Calculated properties

With GGA-PBEsol, we obtain for Hf5Sb4 [I4/m] a density of states within about 0.2 eV of the Fermi level of 0.946 states/eV per atom.